* clean Ru(0001), reaction HexSH → C6H13S* + H* (by S-H scission; HexSH = hexanethiol), 1.01 nm² supercell, gas pressure 10 Pa: transition-state theory on r2SCAN+rVV10 (remark: this method missed its lab check on sticking probabilities; a lower path may exist; with estimated vibrations) log10(A / s⁻¹) for the reaction from the adsorbed state at 250 °C 12.8, log10 of the rate constant from the adsorbed state in s⁻¹ at 250 °C 10.9
* ordered Hf0.5Zr0.5O2 (space group Pc, No. 7), F-on-O substitution paired with an O vacancy defect (F_O–Vac_O), polar orthorhombic phase, Hf and Zr in alternate (001) planes, charge 0, spin 1/2, on the O site with 2 Hf and 1 Zr at a mean 2.11 Å and the O site with 2 Hf and 2 Zr at a mean 2.19 Å, about C1 symmetry, nucleus: Zr with 6 O at 2.07 to 2.25 Å, with the most spin: r2SCAN on HSE06 geometries (remark: hardly checked against measurements for such a metal; much of the isotropic part may be the PAW potential's error; the isotropic part is numerically unsure by about 3 MHz; the orbital term is left out, and may be large; the isotropic part lacks core polarization; in a test radical the isotropic part was over 25% off the all-electron value) ⁹¹Zr isotropic hyperfine coupling constant 21.6 MHz
* vitreous HfSiO4, reaction Hf-O + NH3 → Hf-NH2 + H-O of one molecule with one Hf-O bond, in the activated complex formed at one typical 2.16 Å bond, where the attacked Hf has 7 O ligands and the departing O binds 3 Hf at 90° and 147° to that bond: r2SCAN+rVV10 (remark: a learned potential made the glass; other bonds change too; the attacked bond doesn't fully break) imaginary normal-mode frequency with the remainder of the glass matrix immobilized 339 cm^-1, distance between the attacked Hf and the leaving O 2.50 Å, distance between the attacked Hf and the N of the molecule 2.32 Å, interatomic distance between the reacting molecule's N and the migrating H 1.69 Å, distance between the leaving-group oxygen and the transferring hydrogen 1.01 Å
* 5-fold site of α-AlF3(01-12), reaction Al* + 3 F* + Hacac(g) → Al vacancy + AlF2(acac)(g) + HF(g) at a top Al atom (originally bonded to 5 F), A = 1.92 nm² per surface cell: RPBE//r2SCAN+rVV10 (remark: r2SCAN+rVV10 missed its lab check on which materials etch) energy of the overall reaction per atom removed 2.35 eV
* non-crystalline In-Zn oxide of metal composition In:Zn = 1:5, O atom (of a hydroxyl; neighbours Zn at 1.98 Å (which has 4 O), Zn at 2.00 Å (4 O), Zn at 2.13 Å (4 O); H at 0.968 Å; 0.97 Å from the defect) at interstitial H (charge +1; as a hydroxyl; nearest metals Zn at 2.5 Å, Zn at 2.5 Å, Zn at 2.6 Å, Zn at 2.7 Å and Zn at 2.8 Å): LAK on r2SCAN geometries (remark: such values missed their lab check; a learned potential made the glass; includes a lasting rearrangement of the glass) ¹⁷O quadrupole coupling constant (C_Q) -7.18 MHz, asymmetry parameter η of the electric field gradient tensor 0.11
* gas-phase reaction Al(CH3CH(CH2)CH3)2(N(CH3)2) → Al(CH3CH(CH2)CH3)(N(CH3)2)(CH3) + CH3CHCH2: optB88-vdW//PBE0-D3(BJ) (remark: the same calculation in ωB97M-V missed its lab check on main-group barriers) single-step activation enthalpy at 298 K 154.9 kJ/mol
* Pca2₁ Hf0.5Zr0.5O2 with 9.38% Ni on cation sites, compensated by vacancies on 4.69% of O sites, zero external stress, single Zr15Hf14Ni3O61 SQS cell, lowest-lying free (unconstrained) switching path found, 32-f.u. cell: LDA (remark: not checked against measurements) barrier height for polarization switching 48.8 meV per formula unit
* decomposition of surface-bound CF2 to surface-bound CF and fluorine adatom on Cu(111): rev-vdW-DF2 length of the breaking F-C bond in the transition state 2.03 Å, magnitude of the TS imaginary frequency with the slab atoms held fixed 294 cm^-1, net adsorbate charge at the transition state from Bader analysis -0.81 e, ZPE(TS) − ZPE(reactant state) -0.05 eV
* Pt(111) slab, initially bare, with Cl surface coverage of 3.7 atoms per square nanometre, reaction Cl(g) → Cl(surface), A = 0.80 nm² per surface cell: rev-vdW-DF2//r2SCAN+rVV10 (remark: r2SCAN+rVV10 missed its lab check; r2SCAN+rVV10's magnetism here may be an artefact) integral reaction energy at this coverage, averaged from zero coverage -2.82 eV
* monoclinic zirconia, C-on-O substitution (C_O), Q = +2, S = 1, O site, CN 3, avg. d(O–Zr) = 2.09 Å, ~C1: r2SCAN on HSE06 geometries (remark: this charge is never the stable one; the ground state is unsure) integrated spin density summed over all C sites 1.19 electrons, integrated spin density summed over all O sites 0.52 electrons, integrated spin density summed over all Zr sites 0.29 electrons
* Ruddlesden-Popper phase Ba3Sn2O7, stress-free, space group I4/mmm, the ideal Ruddlesden-Popper cell's axes a ≤ b, single domain at 0 K and fixed strain: PBEsol static dielectric constant along a 22.2, zero-frequency dielectric constant for E ∥ b 22.2, static relative permittivity along the c axis 15.6
* atomic H adsorbed on fluorinated wurtzite ZnO(10-10), with 11.9 F per nm², θ = 0.75 nm⁻²: r2SCAN+rVV10 (remark: a self-trapped state could be lower; the gap nearly closes, so it's sensitive to the cell and method; the surface is metastable, as it has a lower form; a bond of the surface opens) adsorbate net charge from Bader analysis 0.60 e, vacuum level shift ΔE_vac due to adsorption -0.71 eV, adsorbate spin magnetic moment from Hirshfeld partitioning (absolute value) 0.00 μB